Simulation summary

CaZnO2 (10-10) (P3_121) (11.0 Å film) was studied in DFT (PBEsol), where its calculated lowest direct bandgap equals 2.361 eV. Within PBEsol+DMFT, Rb2NiBr5 (I4mm) is found to have a highest long-lived on-site d-electron moment in the paramagnetic (PM) phase of 1.083 Bohr magnetons and a maximum instantaneous local moment of a d shell of 1.433 Bohr magnetons. Within optB88-vdW, a (110) film of ScAuAg (about 7 Å thick) is found to have a calculated band gap of 0.0 eV. Within vdW-DF-cx, Al4Te3S3 (Cm) (remark: doubtful: it includes the strain energy of another functional's geometry) is found to have a ΔE_mix vs. I41md Al2S3 and I41md Al2Te3 of -33.92 meV atom⁻¹.